{"formula": "TlSeO2F", "sg": "P2_1/m", "xc": "HSE06+BSE", "binding energy Eb of the lowest-energy direct exciton [eV]": 1.257, "photon energy of the first optically allowed exciton resonance [eV]": 2.701, "real part of the complex refractive index at 589 nm with excitonic effects": 2.096}
{"formula": "YRh4Si6", "sg": "I-42m", "xc": "DFT (PBEsol)", "electronic density of states near the Fermi level (within about 0.4 eV) [states/eV per atom]": 0.321}
{"formula": "caesium hexafluorobromate (CsBrF6)", "sg": "R-3m", "case": "+1.5% uniaxial strain along [0001]", "xc": "PET-MAD-S 1.6+D3(BJ) (machine-learned potential)", "E(ε) − E(0) [meV atom⁻¹]": 0.216, "uniaxial tensile stress (negative in compression) [GPa]": 0.248}
{"formula": "Mn6CoNi3", "sg": "P4mm", "xc": "SevenNet-l3i5 (machine-learned potential)", "single-crystal elastic constant C44 [GPa]": 141.6, "Poisson's ratio (Voigt–Reuss–Hill average)": 0.266, "speed of sound (longitudinal, polycrystalline) [km s⁻¹]": 5.801, "transverse acoustic velocity vT in polycrystalline form [km s⁻¹]": 3.275, "θD from the mean sound velocity [K]": 487.7}
{"formula": "HfAuNi4", "sg": "F-43m", "xc": "PET-OMat-S (machine-learned potential)", "speed of sound (longitudinal, polycrystalline) [km s⁻¹]": 4.898, "transverse acoustic velocity vT in polycrystalline form [km s⁻¹]": 2.627, "θD from the mean sound velocity [K]": 370.5}
{"formula": "LaV2B2", "sg": "I4/mmm", "xc": "OFR2", "enthalpy of formation [eV/atom]": -0.22}
{"formula": "rocksalt rubidium fluoride", "sg": "Fm-3m", "xc": "PBEsol+D3(BJ)", "average electron effective mass [m_e]": 0.46}
{"formula": "Na3CrH6", "sg": "C2/m", "xc": "hybrid DFT (HSE06)", "maximum local spin moment [μ_B]": 2.988}